DFT results

amorphous InGaZnO4 (cooled at 3 K/ps), Zn atom (bonded to 4 O; 3.23 Å from the defect) at an O vacancy holding one H (charge -1; as H on metal; the missing O was bonded to 3 In; nearest metals In at 1.6 Å, In at 2.1 Å, In at 2.2 Å, Ga at 2.9 Å and Ga at 3.5 Å) by DFT-r2SCAN (remark: such values missed their lab check; a learned potential made the glass; metals trap two of the electrons, and in HSE06 such forms are almost never as stable as charge +1) -> quadrupole coupling C_Q of ⁶⁷Zn -26.8 MHz, field-gradient asymmetry η 0.51